First-principles data

With LDA (VWN), we obtain for IrMn [No. 123] (+1% biaxial strain in the (001) plane) a N(E) within ~0.4 eV of EF of 1.013 states/eV per atom and a maximum site-projected spin moment of 1.879 μB.
Calculations on MoMnFeZn [F-43m] with MS2 (remark: doubtful) yield a magnetization M of 1.24 μB per atom.
Calculations on Rb₄BeAsP [No. 8] with HSE06 yield a ΔEf of -0.42 eV atom⁻¹.
Calculations on ordered PbZr₀.₅Ti₀.₅O₃ [No. 123] with HSE06 yield a theoretical minimum direct energy gap of 2.885 eV and an optical transition energy (median) of 7.099 eV.